Calculated properties

| Compound | Case | Functional | Remark | Result |
|---|---|---|---|---|
| SiO₂ (amorphous, OH surface density 4.1/nm²) | etch step (*O)3Si(OH) + H3PO4(g) → (*O)2Si(OH)(OPO(OH)2) + *OH (H3PO4 breaking the Si-O back bond), Si center with Si-O distances of 1.59, 1.62, 1.64 and 1.65 Å before reaction, 1.65 Å bond cleaved, 1.45 nm² simulation cell | r2SCAN+rVV10 | one patch of a glass that a learned potential made; one site of one small amorphous model; the surface is metastable, as it has a lower form | zero-point energy term ΔZPE in the reaction barrier from the adsorbed state -0.01 eV; ZPE(TS) − ZPE(separated reactants) 0.04 eV; ZPE correction to the reactant adsorption energy 0.05 eV; ZPE correction to ΔE_rxn (product relative to separated reactants) 0.03 eV |
| otherwise H-covered Si(110) | reaction SiH3* → SiH* + H2(g) (elimination from an adsorbed fragment; the group's H leaves with one of its own H atoms) at two bonded surface atoms (Si-SiH3 and Si-H), 1.25 nm² cell | r2SCAN+rVV10 | the saddle covers only part of the step | ZPE correction to Ea -0.11 eV |
| Si(001)-(2×1):H with one Ge atom in the nearest like top-layer position not directly bonded to the reaction site, which is itself not part of the H coverage | reaction SiHCl3(g) → SiHCl2* + Cl* (dissociative adsorption) at the two atoms of one dimer (bare Si and bare Si), periodic surface cell, 2.36 nm² | r2SCAN+rVV10 | - | ZPE shift of the forward reaction barrier, from the adsorbed state -0.01 eV; ΔZPE of the transition state relative to the separated reactants 0.00 eV; zero-point energy correction to the adsorption energy before reaction 0.01 eV; ZPE(product) − ZPE(separated reactants) 0.03 eV |